First-principles data

PBEsol (partly with r2SCAN force constants) + T-matrix and Boltzmann transport gives Re_Si in 4H-carborundum (4H, Si(h) site, charge state +1, 2 unpaired electrons, free-carrier scattering neglected, defect concentration 1×10²⁰ cm⁻³, directionally averaged) (remark: the same calculation in r2SCAN missed its lab check on dopants that give free carriers; leaves out scattering by the defect's spin or reorientation; from a small supercell, whose images affect the defect strongly) a lattice thermal conductivity at 300 K (with only the defect's mass change) of 132 W/(m K). HSE06 (partly with r2SCAN force constants) + T-matrix and Boltzmann transport predicts that Pt_i in zinc-blende indium monophosphide (zero net charge) (remark: the same calculation in r2SCAN missed its lab check; rough, as it's largely extrapolated to long waves; from a small supercell, whose images affect the defect strongly; rough, as an atom is too loosely held to be harmonic) has a lattice thermal conductivity at 300 K (1e21 defects/cm³) of 4.07 W/(m K). PBEsol (partly with r2SCAN force constants) + T-matrix and Boltzmann transport predicts that P_Be in wurtzite beryllium monoxide (charge state +1, free-carrier scattering neglected, defect concentration 1 × 10²⁰ cm⁻³, directionally averaged) (remark: the same calculation in r2SCAN missed its lab check on dopants that give free carriers; the defect's scattering is probably a little low; from a small supercell, whose images affect the defect strongly; rough, as an atom is too loosely held to be harmonic) has a lattice thermal conductivity at 300 K (with only the defect's force-constant change) of 123 W/(m K). HSE06 (partly with r2SCAN force constants) + T-matrix and Boltzmann transport predicts that N_i in β-gallium sesquioxide (neutral defect, S = 1/2, concentration 1 × 10²⁰ cm⁻³, directionally averaged) (remark: the same calculation in r2SCAN missed its lab check; leaves out scattering by the defect's spin or reorientation) has a lattice thermal conductivity at 300 K (with only the defect's force-constant change, as if it had no mass) of 14.6 W/(m K).